Computed values

Q: What does r2SCAN molecular dynamics give for one impact of a neutral 50 eV Ar atom on bare Si(100) p(2x2) slab with tilted dimers (incident at 30° from the normal, on a line that passes 0.40 Å from Si 0.7 Å below the top and 1.33 Å from Si 1.4 Å below the top, slab at 0 K, depths below the host's highest atom, negative above it) (remark: one trajectory, not a mean)?
A: The kinetic energy of the substrate at t = 243.5 fs is 7.71 eV and the kinetic energy of the substrate at t = 369.5 fs is 6.53 eV.

Q: What does r2SCAN molecular dynamics give for one impact of a neutral 8 eV He atom on uncovered W(100) substrate (incident along the normal, on a line that passes 0.90 Å from W at the top and 1.31 Å from W 1.5 Å below the top, slab at 0 K, depths below the host's highest atom, negative above it) (remark: one trajectory, not a mean)?
A: The kinetic energy of the substrate at t = 0.7 fs is 0.00 eV, the kinetic energy of the substrate at t = 4 fs is 0.00 eV, the kinetic energy of the substrate at t = 7.3 fs is 0.00 eV, the kinetic energy of the substrate at t = 10.8 fs is 0.00 eV, the kinetic energy of the substrate at t = 14.7 fs is 0.09 eV and the kinetic energy of the substrate at t = 15.5 fs is 0.14 eV.

Task: estimate the r2SCAN molecular dynamics result for one impact of a neutral 6.8 eV Xe atom on uncovered Pt(111) substrate (incident at 45° from the normal, on a line that passes 1.84 Å from Pt at the top and 1.91 Å from Pt at the top, slab at 0 K, depths below the host's highest atom, negative above it) (remark: one trajectory, not a mean).
Answer: kinetic energy of the substrate at t = 393.5 fs 1.33 eV

Q: What does r2SCAN molecular dynamics give for one impact of a neutral 25 eV Ar atom on amorphous SiO2 with 1.4 free OH per nm² (incident along the normal, on a line that passes 0.34 Å from O 0.6 Å below the top and 1.46 Å from Si 1.2 Å below the top, slab at 0 K, depths below the host's highest atom, negative above it) (remark: the total energy wasn't well conserved; one trajectory, not a mean; a learned potential made the glass)?
A: The kinetic energy of the substrate at t = 49.4 fs is 8.01 eV, the kinetic energy of the substrate at t = 67.4 fs is 8.30 eV, the kinetic energy of the substrate at t = 100.4 fs is 8.44 eV, the kinetic energy of the substrate at t = 148.4 fs is 11.40 eV, the kinetic energy of the substrate at t = 262.4 fs is 9.15 eV and the kinetic energy of the substrate at t = 329.9 fs is 7.92 eV.

Task: estimate the r2SCAN molecular dynamics result for one impact of a neutral 5 eV O atom on uncovered (-111) face of HfO2 in the monoclinic phase (incident along the normal, aimed at a point 0.1 Å from the highest Hf atom, on a line that passes 1.69 Å from O at the top and 0.10 Å from Hf 0.9 Å below the top, slab at 0 K, depths below the host's highest atom, negative above it) (remark: the total energy wasn't well conserved; one trajectory, not a mean).
Answer: kinetic energy of the substrate at t = 55 fs 1.24 eV, kinetic energy of the substrate at t = 66.8 fs 1.01 eV, kinetic energy of the substrate at t = 80 fs 1.86 eV, kinetic energy of the substrate at t = 93 fs 1.14 eV, kinetic energy of the substrate at t = 135.8 fs 1.16 eV and kinetic energy of the substrate at t = 176.5 fs 1.90 eV

Q: What does r2SCAN molecular dynamics give for one impact of a neutral 30 eV Ar atom on graphite(0001) (incident along the normal, aimed at a point 0.1 Å from the highest C atom, on a line that passes 0.10 Å from C at the top and 1.36 Å from C at the top, slab at 0 K, depths below the host's highest atom, negative above it) (remark: one trajectory, not a mean)?
A: The kinetic energy of the substrate at t = 1.1 fs is 0.00 eV, the kinetic energy of the substrate at t = 6.5 fs is 0.00 eV, the kinetic energy of the substrate at t = 12 fs is 0.05 eV, the kinetic energy of the substrate at t = 17.9 fs is 1.29 eV, the kinetic energy of the substrate at t = 22.5 fs is 5.13 eV and the kinetic energy of the substrate at t = 29.4 fs is 11.56 eV.

Task: estimate the r2SCAN molecular dynamics result for one impact of a neutral 25 eV O atom on uncovered Cu(111) substrate (incident along the normal, aimed at a point 0.1 Å from the highest Cu atom, on a line that passes 0.10 Å from Cu at the top and 1.36 Å from Cu 2.1 Å below the top, slab at 0 K, depths below the host's highest atom, negative above it) (remark: one trajectory, not a mean).
Answer: kinetic energy of the substrate at t = 0.5 fs 0.00 eV, kinetic energy of the substrate at t = 4.1 fs 0.00 eV, kinetic energy of the substrate at t = 7.6 fs 0.01 eV, kinetic energy of the substrate at t = 12.2 fs 4.45 eV, kinetic energy of the substrate at t = 13.5 fs 10.86 eV and kinetic energy of the substrate at t = 19.1 fs 15.61 eV